{"formula": "Pt (platinum)", "sg": "Fm-3m, no. 225", "case": "interstitial N (N(i)) diffusion, highest-energy TS for 3D migration, N neighbors: 4 Pt", "xc": "r²SCAN", "remark": "run without spin, though r2SCAN would give the crystal moments", "nearest N–Pt separation [Å]": 1.88, "separation of the nitrogen atom from the closest ideal N-neighboring platinum lattice site [Å]": 1.53, "site-to-site distance d for the N jump [Å]": 1.26}